rev-vdW-DF2 predicts that MoTaW$_6$ (Cmmm, No. 65) has a N(E) within ~0.4 eV of E$_F$ of 0.421 states/eV per atom.
LDA predicts that a neutral magnesium vacancy (6-fold site) in Mg$_5$PdZn$_2$ (Fmmm, No. 69) (32-atom cell) has a N(E) within ~0.4 eV of E$_F$ of 0.341 states/eV per atom.